First-principles data

Q: What does HISS give for a (100) slab of YScAg4 [Cmmm, orthorhombic] (film thickness 10.2 Å)?
A: The density of states within about 0.2 eV of the Fermi level is 0.518 states/eV per atom.

Task: estimate the WC result for MoFe2Pt3 [P4/mmm, tetragonal].
Answer: density of states within about 0.2 eV of the Fermi level 0.646 states/eV per atom, spin polarisation near the Fermi level -21.85 % and largest spin moment on one atom 3.046 μB

Q: What does vdW-DF-cx give for a (10-10) slab of WNi3 [P63/mmc, hexagonal] (film thickness 8.7 Å)?
A: The density of states within about 0.2 eV of the Fermi level is 0.770 states/eV per atom.

Q: What does r²SCAN give for a (100) slab of Mg2YIn3 [Cmmm, orthorhombic] (film thickness 6.8 Å) (remark: doubtful)?
A: The density of states within about 0.2 eV of the Fermi level is 0.549 states/eV per atom.

Q: What does GGA-PBEsol give for the (001) surface of ZrTa8Nb2 [C2/m] (21.4 Å film)?
A: The density of states within about 0.2 eV of the Fermi level is 1.331 states/eV per atom.

Task: estimate the HISS result for a (110) slab of CoPtNi3 [I4mm, tetragonal] (film thickness 3.6 Å).
Answer: density of states within about 0.2 eV of the Fermi level 0.147 states/eV per atom, spin polarisation near the Fermi level 31.78 % and largest spin moment on one atom 2.333 μB

Task: estimate the HSE result for a thin film exposing the (101) face of RhAu4 (≈10-Å-thick layer, film plane {531} in the underlying cubic frame, outermost Au exchanged for Cu) (remark: doubtful).
Answer: density of states within about 0.2 eV of the Fermi level 0.352 states/eV per atom

Task: estimate the GGA-PBEsol result for a (100) slab of HfCoPt2 [I4/mmm, tetragonal] (film thickness 7.8 Å).
Answer: density of states within about 0.2 eV of the Fermi level 0.883 states/eV per atom, spin polarisation near the Fermi level -47.81 % and largest spin moment on one atom 1.779 μB